Simulation summary

Q: What does DFT-PBEsol give for the Pd-Pt-Ni-Sn compound Pd3Pt3NiSn (space group Amm2)?
A: The average volume per atom is 14.8 Å3/atom.